r2SCAN ΔSCF on r2SCAN+rVV10 geometries gives a C atom (in C5H7O2; bonded to 3 H and C; one of 2 alike) of reacted acetylacetone (enol) (split into C5H7O2 (on Y) and H (on O)) on clean Y2O3(111) (bixbyite, space group Ia-3) (surface concentration Γ = 0.52 nm⁻²) (remark: not checked against measurements; other products may be lower) a C 1s binding energy shift referenced to gas-phase 2,4-pentanedione (C bonded to 3 H and C), mean over 2 such atoms of -0.65 eV, an initial-state part of the C 1s shift (relative to C bonded to 3 H and C in gaseous Hacac, a mean over 2 such atoms) of 0.54 eV and a final-state (screening) part of the C 1s shift (relative to C bonded to 3 H and C in gaseous Hacac, a mean over 2 such atoms) of -1.19 eV. rev-vdW-DF2 predicts that Al(CH3CH(CH2)CH3)3 adsorbed on Al-terminated θ-CuAl2(001) precovered with 1.1 iPr-amd per nm² (1.83 nm² cell, iPr-amd: N,N'-diisopropylacetamidinate) (remark: this method missed its lab check on clean surfaces; an adsorbed state may be short-lived) has an adsorption energy E_ads (negative = bound) of -0.84 eV. r2SCAN+rVV10 predicts that P21/c HfO2 with 6.25% of the cations replaced by Sn (in-plane lattice fixed to the polar phase's (001) plane at 0% biaxial strain, most stable orientation of this phase, one Hf30Sn2O64 special quasirandom structure) has a ρ of 10.088 g/cm3 and an effective phonon frequency of the polar modes of 346 1/cm. DD-r2SCAN gives the (v_In–Mg_In) defect complex in cubic In2O3 (at In sites with 6 O neighbors (average 2.18 Å) and 6 O neighbors (average 2.19 Å), spin moment 0 μB in the -2 charge state and 1 μB in the -3 charge state, with the -2 charge state in a metastable structure) (remark: one charge is never the lowest (negative U); a lower electronic state was found; the pair isn't bound at some charges; one vibration describes it poorly; such values missed their lab check) a Huang-Rhys parameter for charge state -2, from the relaxed geometry of charge state -3 of 48, an effective vibrational energy ħΩ of the charge -2 state along the -2/-3 configuration coordinate of 56 meV and an effective vibrational energy ħΩ of the charge -3 state along the -2/-3 configuration coordinate of 34 meV.